- ZrZnPN (P3m1): r2SCANh calculated band gap 0.64 eV
- Al4Rh2O9 (P6322): HSE06 calculated band gap 4.19 eV
- Hf₂TiNb₃O₉N₃ (P2₁): HSE06 calculated band gap 3.66 eV
- YAgO₂ (R3̄m): DD-r2SCANH with spin-orbit coupling calculated band gap 4.54 eV
- Ni3PdIn4 (P-6m2): r2SCAN+rVV10 calculated band gap 0.00 eV
- KMo2O4 (P-1): HSE06 calculated band gap 1.28 eV
- Mg4HfN4 (I-4): HSE06 calculated band gap 2.10 eV
- LiMg₁₁HgAu₅Al₆O₂₄ (P1̄): HSE06 calculated band gap 2.08 eV
- ScTaCo₂Bi₂ (I4̄2d): r2SCAN calculated band gap 1.08 eV
- CdInPS (Pmn21): HSE06 calculated band gap 1.51 eV
- YFe₃IrAs₁₂ (R3̄): PBEsol calculated band gap 0.19 eV
- (NO)(PF6) (P1): DD-r2SCANH calculated band gap 8.66 eV
- NaZnSnAs (P2₁2₁2₁): r2SCAN calculated band gap 0.45 eV
- SnO2 (C2/m): HSE06 calculated band gap 2.97 eV [expt.: SnO2 (rutile, P42/mnm): band gap 3.59 eV (direct forbidden)]
- Ti₃Co₂Cu₂Sb₄ (R3̄m): HSE06 calculated band gap 0.00 eV
- Mo₂CCl₂ (P3̄m1): HSE06+D3 calculated band gap 1.31 eV
- tin telluride (P6₃mc): HSE06 (remark: without spin-orbit coupling) calculated band gap 0.13 eV [expt.: SnTe (NaCl type, Fm-3m): band gap 0.18 eV (at L)]
- LiGaGeSi₄As₂ (R3m): HSE06 calculated band gap 0.42 eV
- trifluorosulfonium tetrafluoroborate (P23): r2SCAN+rVV10 calculated band gap 6.17 eV
- Ga4Se3S (P63/mmc): HSE06 calculated band gap 1.99 eV
- ordered Hf₂BeGe₀.₅Si₀.₅Te (Pmm2): r2SCAN+rVV10 calculated band gap 0.00 eV
- Li₂ScAlS₄ (C2): DD-r2SCANH calculated band gap 3.31 eV
- HfSi2 (P6222): r2SCAN calculated band gap 0.00 eV [expt.: HfSi2 (Cmcm): band gap 0 eV (metallic, no gap)]
- SrAl₂GeO₆ (P2₁/c): HSE06 calculated band gap 5.60 eV
- BeSiP2 (I-42d): HSE06 calculated band gap 1.85 eV
- carbon (Immm): HSE06 calculated band gap 1.36 eV [expt.: C (diamond): band gap 5.47 eV (near room temperature)]
- ordered ZnGe₀.₅Si₀.₅N₂ (I4̄): HSE06 calculated band gap 4.00 eV
- Li2Sr2Ca2Ge2Te4Se3 (Cm): HSE06 calculated band gap 1.69 eV
- Ba₂Cd(BO₃)₂ (Ccce): r2SCAN0 calculated band gap 5.75 eV
- yttrium antimonide (F4̄3m): r2SCAN+rVV10 calculated band gap 1.70 eV
- monazite-type bismuth arsenate: DD-r2SCANH with spin-orbit coupling calculated band gap 5.14 eV
- TlSbSeS (P1̄): HSE06 calculated band gap 1.23 eV